First-principles data

diamond cubic Si (Fd-3m), Sn on Si's site next to interstitial H, net spin 1 μB at charge 0 and 0 μB at charge -1 / HISS + one-dimensional multiphonon theory with HSE06 coupling (remark: one charge is never the lowest (negative U); from an extrapolated curve; other routes probably dominate; such values missed their lab check badly, and real capture can be far faster) / direct multiphonon capture cross-section at 300 K (electron capture at charge 0) 3e-20 cm²
Rh_3 cluster on the clean GaAs(110) surface, best structure found, including reacted configurations / rev-vdW-DF2 (remark: the same calculation in r2SCAN+rVV10 missed its lab check; an atom lies within the surface; it reacts with the surface, and a lower structure may well be missing; the program warned about an electronic state) / binding energy per atom against isolated adatoms (positive if bound) 0.61 eV / energy per atom relative to the bulk metal 0.68 eV / binding energy per atom against free atoms (positive if bound) 5.43 eV
W(N2)⁻ + CO⁺ ion-pair channel of gas-phase W(CO)(N2) under electron impact / r²SCAN-D4//ωB97X-D3(BJ) (remark: not checked against measurements; a ground state's spin is unsure) / thermochemical threshold energy at 0 K 14.63 eV
non-crystalline In–Ga–Zn oxide with [In]:[Ga]:[Zn] = 2:3:1, O atom (bonded to 1 In and 2 Ga; 3.73 Å from the defect) at interstitial H (charge -1; as H on metal; nearest metals In at 1.8 Å, Ga at 1.8 Å, Zn at 2.8 Å, Ga at 3.0 Å and In at 3.1 Å) / r2SCAN (remark: such values missed their lab check; a learned potential made the glass; usually not the lowest form at this charge) / quadrupole coupling C_Q of ¹⁷O 5.27 MHz / field-gradient asymmetry η 0.31
interstitial hydrogen in amorphous indium zinc oxide (In:Zn = 1:1), mean value over samples / HISS + transition-state theory with r²SCAN prefactors (remark: a learned potential made the glass; the activation energy is too high, to judge by measurements) / log10 of the defect's diffusivity in cm²/s (at 100 °C, Fermi level at the conduction band minimum, with trapping at charge -1) -18.1 / log10 of the defect's diffusivity in cm²/s (at 200 °C, Fermi level at the conduction band minimum, with trapping at charge -1) -14.5 / log10 of the defect's diffusivity in cm²/s (at 300 °C, Fermi level at the conduction band minimum, with trapping at charge -1) -12.2 / log10 of the defect's diffusivity in cm²/s (at 400 °C, Fermi level at the conduction band minimum, with trapping at charge -1) -10.6
loss of one H atom from adsorbed CH2CHCCH2 to the Ir(211) surface, leaving CH2CHCCH* and H* / RPBE//rev-vdW-DF2 (remark: not checked against measurements) / reaction energy (each species adsorbed separately) -0.20 eV
bilayer WS2 on monolayer MoS2 with the bottom-to-top stacking sequence AbA/BaB/AcA, stacking written from the bottom layer up, anion sites capitalized, lattice mismatch fully accommodated by strain / LDA (remark: not checked against measurements) / valence band maximum relative to the vacuum above -5.438 eV / conduction band minimum relative to the vacuum above -4.448 eV
amorphous InGaZnO4 of low density (5.53 g/cm³), Zn atom (bonded to 4 O; 3.36 Å from the defect) at an O vacancy (charge +2; the missing O was bonded to 1 In and 2 Ga; nearest metals In at 2.1 Å, Ga at 2.6 Å, Ga at 2.6 Å, In at 3.3 Å and Zn at 3.4 Å) / r2SCAN (remark: such values missed their lab check; a learned potential made the glass) / quadrupole coupling C_Q of ⁶⁷Zn 20.8 MHz / field-gradient asymmetry η 0.41
substrate-free Hf0.5Zr0.5O2 film with a thickness of 5 cation layers, cut parallel to the (111) plane of the polar Pca21 crystal, polar axis along c, alternating Hf and Zr planes, 1 H2O adsorbed on each surface and 1 H⁺ transferred from the positive to the negative surface per 45 Å² cell / r²SCAN+rVV10 (remark: not checked against measurements) / mean bond length of O bound to 3 cations (at the polarization's negative face) 2.14 Å / mean Bader charge of O bound to 3 cations (at the polarization's negative face) -1.33 e / mean bond length of O bound to 4 cations (at the polarization's negative face) 2.18 Å / mean Bader charge of O bound to 4 cations (at the polarization's negative face) -1.35 e / mean bond length of OH bound to 1 cation (at the polarization's negative face) 2.07 Å / mean Bader charge of OH bound to 1 cation (at the polarization's negative face) -0.68 e
H3PO4-mediated aqueous-phase hydrolysis of the Si–N linkage in Si(NH2)-NH at one vertex of a cage-like silicon nitride cluster, Si4(NH)6, carrying H at its other vertices, explicit solvation by 3 further H2O, 1 mol dm⁻³ etchant, by an associative mechanism / LC-ωPBE-D3(BJ)/SMD//B3LYP-D4 (remark: this method missed its lab check; ωB97M-V's Si-N barriers are far below those from measured etch rates) / Gibbs energy barrier at 25 °C (largest rise from the reactants or any minimum reached first) 15.2 kJ/mol / log10 of the Eyring rate per bond in s⁻¹ (25 °C, 1 mol/L of etchant) 10.1
non-crystalline HfO2 with 6.7 surface OH groups per square nanometer, reaction Hf(NMe2)4 → HfC8H24N4(H)* (in which the surface's O-H bond parts, with what it took from the surface in brackets; Hf(NMe2)4 = tetrakis(dimethylamido)hafnium) at a full inhibitor layer of butylamine (bound by BuNH2 + OH* → C4H10N* + H2O; 4.2 per nm²), less one molecule per cell,, simulation cell cross-section 1.19 nm² / r²SCAN+rVV10 (remark: not checked against measurements; one patch of a glass that a learned potential made) / reaction energy (from the separated reactants to the adsorbed products) -1.00 eV
loss of NH2 from WCl4(NH2) to give WCl4 in the gas phase / PBE0-D3(BJ)//ωB97X-D3(BJ) (remark: not checked against measurements) / bond dissociation energy at 0 K 3.09 eV
solid Fe(thd)3, molecular crystal, space group C2/c, 4 formula units per primitive cell, hypothetical packing copied from the Sc analogue, an ordered model of a disordered crystal / r²SCAN-D4//rev-vdW-DF2 (remark: the same calculation in rev-vdW-DF2 missed its lab check on differences between like compounds) / static sublimation energy (no vibrations) 136.3 kJ/mol / sublimation enthalpy at 298 K (estimated as the static energy minus 2RT) 131.4 kJ/mol / D4 dispersion part of the static sublimation energy 100.9 kJ/mol
gas-phase ion-pair formation e⁻ + BMe(OMe)2 → BMe(OMe)⁺ + OCH3⁻ + e⁻ / CCSD(T)//ωB97X-D3(BJ) (remark: not checked against measurements) / thermochemical threshold energy at 0 K 9.98 eV
V_O at the 180° (100) DW in polar o-phase ZrO2 (Pca2_1), with the tetragonal pattern reversed and the polar layers in register, charge +2, defect at (0.25, 0.25, 0.25) of the non-polar parent's cell, 4-fold O site, one defect per 51 Å² of wall, wall moving with oxygen crossing the cation plane / HSE06 on r²SCAN+rVV10 geometries (remark: not checked against measurements) / barrier for the same area of wall without the defect 0.079 eV
non-crystalline SiO2 with 4.1 surface OH groups per square nanometer, reaction O-[C5H15N2Si]* + HfCl4 → O-HfCl3* + [C5H15N2Si]Cl at a full inhibitor layer of tris(dimethylamino)(methyl)silane (bound by SiMe(NMe2)3 + H* → SiC5H15N2* + C2H7N; 1.4 per nm²), simulation cell cross-section 1.45 nm² / r²SCAN+rVV10 (remark: an unconfirmed saddle; one patch of a glass that a learned potential made; other bonds change too; the slab has a lower form) / reacting Si-Cl distance at the transition state 2.33 Å / reacting Hf-O distance at the transition state 2.34 Å / reacting Si-O distance at the transition state 1.95 Å / reacting Hf-Cl distance at the transition state 2.63 Å
an O vacancy in amorphous In-Ga-Zn oxide (In:Ga:Zn = 2:1:2), 161-atom sample no. 4 / HSE06 + transition-state theory with r²SCAN prefactors (remark: a learned potential made the glass; not checked against measurements; corrected for the glass's own relaxation) / log10 of the defect's diffusivity in cm²/s (at 100 °C, Fermi level at the conduction band minimum, with trapping at charge 0) -20.9 / log10 of the defect's diffusivity in cm²/s (at 200 °C, Fermi level at the conduction band minimum, with trapping at charge 0) -16.8 / log10 of the defect's diffusivity in cm²/s (at 300 °C, Fermi level at the conduction band minimum, with trapping at charge 0) -14.1 / log10 of the defect's diffusivity in cm²/s (at 400 °C, Fermi level at the conduction band minimum, with trapping at charge 0) -12.2
gaseous C2F5CH2OH⁺, doublet, cation of: 2,2,3,3,3-pentafluoro-1-propanol / ωB97X-D3(BJ) / zero-point energy 1.872 eV
[Au(SO3)(H2O)]- in aqueous media, linear, singlet, ligand bound by 1 S; ligand, in any protonation state: sulfite / B3LYP-D4/C-PCM with 12 explicit outer waters / mean bond length from Au to the ligand's S 2.262 Å / mean bond length from Au to water 2.112 Å / number of hydrogen bonds donated to the outer waters 2 / number of hydrogen bonds accepted from the outer waters 7
non-crystalline Si3N4 with 4.3 surface NH2 and 4.3 surface NH per square nanometer, reaction RuO4 → RuO4* (in which the surface's Si-N bond parts) at a full inhibitor layer of benzenethiol (bound by PhSH + NH2* → C6H5S* + NH3; 3.4 per nm²), less one molecule per cell,, 1.16 nm² supercell, gas pressure 10 Pa / transition-state theory on HSE06-D3(BJ)//r²SCAN+rVV10 (remark: not checked against measurements; a higher saddle may lie on the way; from a constrained structure, not a true saddle; its edge-sharing tetrahedra may be unusually reactive; one patch of a glass that a learned potential made; other bonds change too; the product can fall back, so it assumes a further step that takes 1 s; the slab has a lower form; with estimated vibrations) / log10 of the net rate per site in s⁻¹, ignoring competing reactions (150 °C) -18.7 / log10 of the net rate per site in s⁻¹, ignoring competing reactions (250 °C) -15.0 / log10 of the net rate per site in s⁻¹, ignoring competing reactions (350 °C) -12.5
gaseous Co(acac)2, acac: acetylacetonato / ωB97M-V//PBE0-D3(BJ) / ground-state spin multiplicity 4
Ti(N(CH3)2)2(HCl)(NH) adsorbed on N/Ti-terminated TiN(100) / rev-vdW-DF2 (remark: this method missed its lab check) / formation energy (against Ti(s), CH4(g), NH3(g), HCl(g) and H2(g)) 0.04 eV
aqueous Si(OH)F2-OSiH3 + HF2⁻ reaction (Si–O cleavage, SiO2 cluster model), no further explicit waters, etchant at 1 mol/L, associative path / ωB97M-V/SMD//B3LYP-D4 (remark: this method missed its lab check; with so few waters the separated reactants lie too high, so the etchant seems too reactive) / Gibbs energy barrier at 25 °C (largest rise from the reactants or any minimum reached first) 47.0 kJ/mol / log10 of the Eyring rate per bond in s⁻¹ (25 °C, 1 mol/L of etchant) 4.6 / log10 of the second-order Eyring rate constant per bond in L mol⁻¹ s⁻¹ (25 °C, dilute limit) 8.8
non-crystalline In–Ga–Zn oxide with [In]:[Ga]:[Zn] = 2:1:1, In atom (bonded to 5 O at 2.09 to 2.20 Å), defect-free, melt-quenched sample 5 / r2SCAN (remark: such values missed their lab check, which had only other elements; a learned potential made the glass) / quadrupole coupling C_Q of ¹¹⁵In 158 MHz / field-gradient asymmetry η 0.83
Co(0001) with 4.8 Br/nm² on the terrace, etch step *CoBr + *Br → CoBr2(g) (the Co is an adatom, and takes Br from the terrace), 0.84 nm^2 surface supercell / RPBE//r²SCAN+rVV10 (remark: not checked against measurements; the open-shell product is less sure; the product is barely a minimum) / desorption energy of the gaseous product 1.59 eV
thermal ALD of RhSi on Si-terminated MnP-type RhSi(011) (axes b < a < c) from Rh(acac)3, then SiHCl3, then H2, doses: 10 Pa for 2 s then 100 Pa for 10 s then 100 Pa for 10 s, with 5 s purges, acac: acetylacetonate / a mean-field microkinetic model on r²SCAN+rVV10//rev-vdW-DF2 (worse than guessing on published processes) (remark: this model missed its lab check; growth from the precursor alone may be false; the model has no sink for the precursor's carbon, so any that stays limits growth; some by-products' volatility is assumed; no growth of RhSi, with solid C favoured; that may be false, as this functional puts deposition too far uphill; not yet steady) / net Rh growth per cycle (100 °C) 0.00 atoms/nm² / net Si growth per cycle (100 °C) 0.00 atoms/nm²
the gas-phase reaction AlH3(NMe3) + HF → AlH2F(NMe3) + H2 / transition-state theory on ωB97M-V//PBE0-D3(BJ) (remark: not checked against measurements; the reactants first form a complex; the barrier from the reactants' complex may be much higher) / log10 of the rate per molecule in s⁻¹ under 100 Pa of the co-reactant (200 °C) 3.3 / log10 of the rate per molecule in s⁻¹ under 100 Pa of the co-reactant (300 °C) 3.3 / log10 of the rate per molecule in s⁻¹ under 100 Pa of the co-reactant (400 °C) 3.2
the gas-phase dissociative electron attachment e⁻ + RuF2(NH2) → RuF(NH2)⁻ + F / r²SCAN-D4//ωB97X-D3(BJ) (remark: not checked against measurements; a ground state's spin is unsure) / thermochemical threshold energy at 0 K 2.65 eV
Ta on Hf's site in free-standing monolayer 1T-HfS2 / rev-vdW-DF2 / most stable charge with Fermi level in mid gap 1 e
monoclinic (P21/c) HfO2 with Mg on 3.12% of the cation sites and compensating vacancies on 1.56% of the O sites, clamped to the polar phase's (111) plane at -2% biaxial strain, in its own lowest orientation, one quasi-random Hf31MgO63 cell / LDA (remark: not checked against measurements; the monoclinic phase is strongly distorted) / mean static permittivity (at fixed strain) 20.0 / static permittivity normal to the film (at fixed strain, with its long axis at about 55° to the film's normal, its twofold axis at about 55° to the film's normal and the normal within its acute angle) 19.5 / mean optical permittivity 4.91 / lowest principal static permittivity (at fixed strain) 15.3 / middle principal static permittivity (at fixed strain) 19.4 / highest principal static permittivity (at fixed strain) 25.5
reaction 1.321 NbSi2(s) + NbF5(g) → 0.4643 Nb5Si3(s) + 5/4 SiF4(g) / r²SCAN+rVV10//rev-vdW-DF2 (remark: this method missed its lab check, putting depositions too far uphill) / electronic reaction energy -2.28 eV / reaction free energy with each gas at 1 bar (200 °C) -2.26 eV / reaction free energy with each gas at 1 bar (300 °C) -2.26 eV / reaction free energy with each gas at 1 bar (400 °C) -2.26 eV
clean Mo(110) vs. a-Si3N4, σ(NH2) = 4.3 nm⁻², σ(NH) = 4.3 nm⁻², initial uptake of MoCl5 after the inhibitor 2,2,6,6-tetramethyl-3,5-heptanedione (enol) (100 Pa; a layer with a one-molecule gap in each cell wherever it stays), at 10 Pa precursor / transition-state theory on rev-vdW-DF2//r²SCAN+rVV10 (no better than guessing on published processes) (remark: this method missed its lab check on sticking probabilities; first steps on ideal surfaces, not a film's selectivity; one patch of a glass that a learned potential made; the slab has a lower form; this approach missed its lab check on selectivity; uptake on Mo(110) may be too high; uptake on Si3N4 may be too high) / log10 of the uptake rate on Mo(110) over that on Si3N4 (250 °C) 0.0 / log10 of the uptake rate on Mo(110) over that on Si3N4 (400 °C) 0.5